Simulation summary

Within GGA-PBEsol, AlB2-type YB2 is found to have a density of electronic states g(E) within roughly 0.2 eV on either side of the Fermi level of 0.330 states/eV per atom, an average Fermi velocity of 6.015 10⁵ m/s, an intraband plasma frequency ω_p (isotropic average) of 5.275 eV, an intraband plasma energy for polarisation parallel to the basal plane of 5.492 eV, an unscreened plasma frequency along c of 4.811 eV and an orientationally averaged ρλ figure of merit of 11.23 10⁻¹⁶ Ω m². Within EAM (force field), Al6 W1 Zr1 (space group P4/mmm) (remark: doubtful: it relaxed to a cell whose proportions differ from the given one's by over 8%) is found to have a VRH shear modulus G of 12.90 GPa, a Young's modulus (Voigt–Reuss–Hill average) of 36.82 GPa, a C11 of 96.33 GPa, a C12 of 86.24 GPa, a C13 of 75.27 GPa and a C33 of 93.59 GPa.